First-principles data

[r²SCAN molecular dynamics] initially clean Mo(110) surface with N at a coverage of 3.6 × 10¹⁴ cm⁻², recoil ejection of Mo from the surface, Mo kicked along the outward surface normal with 11.49 eV, bonded by 10 Mo-Mo and 1 Mo-N bonds, 1.08 Å beneath the topmost atom, 0.84 nm² supercell, T = 0 K, single trajectory: force pulling the Mo back (at 10.65 fs) = 3.76 eV/Å, force pulling the Mo back (at 22.99 fs) = 2.28 eV/Å, force pulling the Mo back (at 36.33 fs) = 2.32 eV/Å, force pulling the Mo back (at 48.32 fs) = 2.67 eV/Å, force pulling the Mo back (at 64.24 fs) = 2.72 eV/Å, force pulling the Mo back (at 81.08 fs) = 2.91 eV/Å